Task: estimate the r2SCAN result for orthorhombic Mn-Fe-Ru compound Mn6FeRu (space group Cmmm, no. 65).
Answer: magnetisation 1.03 T and spin polarisation at Fermi level -48 %

Q: What does r2SCAN give for Sr2MnPaS6 (space group P21/c)?
A: The magnetisation is 0.20 T and the spin polarisation at Fermi level is 100 %.

Q: What does r²SCAN+U give for triclinic lithium chromium vanadium oxide (Li4Cr3V3O12) (space group P-1, no. 2)?
A: The magnetisation is 0.055 T.

Task: estimate the r2SCAN result for Ca8RhBi2 (space group C2/m).
Answer: magnetisation 0.050 T and spin polarisation at Fermi level 58 %